Calculated properties

[GGA-PBEsol] La2YTiO6 (No. 156): total magnetic moment per atom = 0.10 μB per atom
[GGA-PBE] CaBe2CS (No. 156), (0001) plane strained biaxially by +3.6%, remaining dimensions unchanged: lowest zone-centre optic mode frequency (negative when imaginary) = 157.1 1/cm, ⟨ε_∞⟩ = 7.143
[HSE06@PBE] Li2ZrN2 (lithium zirconium nitride) (No. 164), +3% axial strain along [11-20] at fixed cross-section: computed energy band gap = 2.94 eV
[DFT-LDA] Mo6PbS8 Chevrel phase, (0001) plane strained biaxially by +3%, remaining dimensions unchanged (remark: doubtful): density of states N(E) averaged over approximately E_F ± 0.4 eV = 0.498 states/eV per atom
[GGA-PBEsol] SiGe (Imm2), +1% biaxial strain in the (010) plane: average electron effective mass = 0.25 m_0
[GW (G₀W₀@PBE)] cubic strontium titanate, +0.8% axial strain in the [111] direction: computed minimum direct band gap = 3.645 eV; vs measured: unstrained SrTiO3 (cubic perovskite, Pm-3m): smallest direct gap = 3.75 eV (Γ-Γ)
[HSE] FeS (iron(II) sulfide) (No. 119): largest atomic spin magnetic moment = 3.153 μ_B; vs measured: FeS (hexagonal): ordered moment = 4 μB (for Fe, neutron diffraction)
[MACE-MPA-0 (machine-learned potential)] Pb6ZnS7 (No. 166): lowest zone-centre optic mode frequency (negative when imaginary) = -60.01 1/cm
[GGA-PBE] B8N7P (Pm), -1.6% uniaxial strain along [010] (remark: doubtful: the gap is so narrow that the bands may be crossed or inverted): computed minimum direct band gap = 0.219 eV
[GGA-PBE] MoCrNi2 (P4/mmm) (remark: doubtful): density of states N(E) averaged over approximately E_F ± 0.2 eV = 1.188 states/eV per atom, average band velocity magnitude at E_F = 2.899 10⁵ m/s
[DFT-LDA] GeBi3SbS7 (No. 156): atomic volume = 23.1 Å³/atom
[SevenNet-0 (machine-learned potential)] Co2ZrSi6 (No. 139): second-order elastic constant C44 = 54.20 GPa
[GGA-PBEsol] Mg3PSb (P3m1), at 4 GPa: atomic volume = 21.0 Å³/atom
[PET-OMAD-S (machine-learned potential)] Ta2HfC3 (No. 71): formation energy per atom = -0.84 eV atom⁻¹
[GGA-PBE] TiNbMo2 (No. 44), -0.8% axial strain in the [100] direction: atomic volume = 16.4 Å³/atom
[GGA-PBE] ordered Si0.25Ge0.75O2 (No. 71), -3% (001) biaxial strain: average electron effective mass = 0.31 m_0
[PET-OMat-S (machine-learned potential)] AgCrTe2 (No. 164): arithmetic mean of the Voigt and Reuss shear moduli = 14.73 GPa, Young's modulus (Voigt–Reuss–Hill average) = 40.70 GPa, second-order elastic constant C11 = 86.73 GPa, second-order elastic constant C12 = 44.45 GPa, second-order elastic constant C13 = 47.21 GPa, second-order elastic constant C33 = 67.40 GPa
[GGA-PBEsol] ZnSnBr6, sheet: cell parameter a = 6.570 angstrom, average nearest-neighbour interatomic distance = 2.603 angstrom, vertical distance between the top and bottom atoms = 3.022 angstrom, minimum distance from Sn to its nearest neighbors = 2.624 angstrom, longest Sn–X distance (X = first-shell neighbor) = 2.624 angstrom
[r²SCAN] ordered Mg0.2Zn0.8O (No. 156): m_h* (harmonic average over directions) = 0.846 m_0
[GGA-PBEsol] RuCoNiSi6 (No. 156): cell parameter a = 3.830 angstrom, lattice constant c = 9.538 angstrom, mass density = 5.306 g cm⁻³, average nearest-neighbour interatomic distance = 2.320 angstrom, minimum distance from Si to its nearest neighbors = 2.264 angstrom, longest Si–X distance (X = first-shell neighbor) = 2.909 angstrom
[CHGNet 0.3.0+D3(BJ) (machine-learned potential)] Sc3In2AlN6 (No. 156), +1.5% (0001) biaxial strain: strain energy per atom = 4.583 meV/atom, direction-averaged in-plane stress σ_ip (positive for tension) = 4.217 GPa
[GGA-PBE] La2AlLuO6 (Pm): average electron effective mass = 0.53 m_0
[GGA-PBE] NbTi3Si8 (No. 25) (remark: doubtful: the average over energy may be far from the value at the Fermi level itself, and can even change the other way): density of states N(E) averaged over approximately E_F ± 0.4 eV = 0.329 states/eV per atom
[r²SCAN] SnBiSbS4, sheet (remark: doubtful): ionization potential (IP) = 6.00 eV
[GFN1-xTB (tight binding)] Pb5CdTe6 (C2/m), +2% uniaxial strain along [100]: atomic volume = 30.2 Å³/atom
[GGA-PBEsol] cubic LaAlO3 (Pm-3m), +3% biaxial strain in the (110) plane: computed minimum direct band gap = 3.138 eV; vs measured: unstrained LaAlO3 (perovskite, R-3c): band gap = 5.6 eV
[GGA-PBE] InVC2 (No. 156), ordering with P3m1 symmetry, 20% of pairs unlike: atomic volume = 14.0 Å³/atom
[GGA-PBEsol] RhPt (R-3m), +1.2% shear strain between [1-100] and [11-20]: density of states N(E) averaged over approximately E_F ± 0.2 eV = 1.677 states/eV per atom, average band velocity magnitude at E_F = 4.357 10⁵ m/s, strain energy per atom = 0.697 meV/atom, shear stress component = 1.332 GPa
[GGA-PBEsol] Cd3Zn3S5Se (No. 156): bulk modulus K = 66 GPa
[r²SCAN] Ga2BiSbSe3Te3, sheet: computed energy band gap = 0.98 eV
[PBE+D3(BJ)] TaWMo2Se8 (P-6m2), -2.4% biaxial strain in the (0001) plane: cell parameter a = 3.238 angstrom, lattice constant c = 25.62 angstrom, mass density = 8.485 g cm⁻³, average nearest-neighbour interatomic distance = 2.532 angstrom, minimum distance from Mo to its nearest neighbors = 2.520 angstrom, longest Mo–X distance (X = first-shell neighbor) = 2.520 angstrom
[GGA-PBEsol] Cu2CdTiS4 (No. 121), -0.75% (110) biaxial strain: computed minimum direct band gap = 0.798 eV